DFT results

Measurements on unstrained CoPt (CuAuI type, P4/mmm) find an ordered moment of 1.6 μB (for Co, atomically ordered). Calculations on CoPt in R-3m, #166 (on the lattice of RhPt) with DFT (PBEsol) yield a density of states N(E) averaged over approximately E_F ± 0.2 eV of 1.068 states/eV per atom, an average Fermi velocity of 3.604 10⁵ m/s, a spin polarisation of the electronic states near the Fermi level of -59.34 % and a largest on-site spin moment of 1.937 Bohr magnetons.